Computed values

Crystal	Symmetry	System	Functional	Remark	Result
NaBa3Ta2O9	P-3m1	neutral vacant Ba site (Va_Ba) (site 2 of 2), 45-atom supercell, elemental reference states	DFT-r2SCAN	-	E_f 10.00 eV
GaAlB2As4	Amm2	Hg-for-Ga substitution (Hg_Ga), 1/4 substitution	DFT-PBEsol	-	calculated energy gap between occupied and unoccupied states 0.000 eV
TaTiSi2	-	(11-20) film, about 7 Å thick ({110} on the underlying cubic axes), with Al for the outermost Si	DFT-PBEsol	-	DOS near E_F (about ±0.2 eV) 0.916 states/eV per atom
copper indium disulfide	-	(010) slab, roughly 8 angstroms thick, using the ordered phase's crystallographic axes, outermost sulfur atoms replaced by tellurium	DFT-HSE06	-	electron affinity (EA) 3.89 eV
arsenious oxide	-	2D sheet	DFT-HSE06	-	unit-cell edge length a 4.654 Å; b 8.301 Å; distance between the outermost atomic planes 2.093 Å
indium monoantimonide-IV	Cmcm	Se-for-Sb substitution (Se_Sb) (6-fold site), 1/12 substitution	DFT-PBEsol	doubtful	DOS near E_F (about ±0.4 eV) 0.367 states/eV per atom
Nb2MoCo (110) surface	Fm-3m	t_film = 8.8 Å	DFT-HSE06	doubtful: it includes the strain energy of another functional's geometry	E_surf 2.64 J/m²
K2Cd2SSe2	C2/m	-	DFT-HSE06	-	calculated band-gap energy 2.33 eV